HSE06+D3 predicts that ScTeCl (space group Pmmn) has a cell volume per atom of 29.1 Å³/atom.

optB88-vdW predicts that a Se_N center (site 3 of 3) in orthorhombic Mg2LaNbN4 (space group Pmn21, orthorhombic) (1-in-16 replacement) has a net μ_spin per cell of 0.999 μB and a highest spin magnetic moment among all atomic sites of 0.389 μB.